Calculations on a W substitutional on In (W_In) in indium arsenide (InAs) (1 out of 16) with DFT (r2SCAN) (remark: doubtful) yield a net μ_spin per cell of 1.074 μB and a largest atomic spin magnetic moment of 0.680 μB.